YCuAsP in P4/nmm, #129, Hf replacing Y (Hf_Y), 1 of 8 replaced; r²SCAN; lattice parameter a: 3.801 Å; lattice constant c: 9.672 Å; mean dopant-site bond length (CN = 12): 2.956 Å; ΔV_atom/V_atom: -1.679 %
Ba5Ta2Nb2O15 in P-3m1, #164; PBEsol; lattice parameter a: 5.767 Å; lattice constant c: 11.73 Å; calculated density: 7.244 g/cc; nearest-neighbor distance averaged over all atoms: 2.088 Å; avg. distance from Ba to its 12 NNs: 2.895 Å